[rev-vdW-DF2] C2H5 on CO-precovered Ir(111) (7.8 CO/nm²), in-plane cell area 1.03 nm² (remark: the layer rearranges into a higher form than its reference, and a lower one may exist): nearest-neighbour C_ads–Ir_surf distance = 2.15 Å, longest C–H bond in the adsorbed species = 1.12 Å, d_C–C of the adsorbed species = 1.51 Å